First-principles data

ωB97X-D3(BJ) run on gaseous HfCp2(OMe)2⁺, doublet, cation of: bis(cyclopentadienyl)dimethoxohafnium finished: θ(O–Hf–O) = 102 deg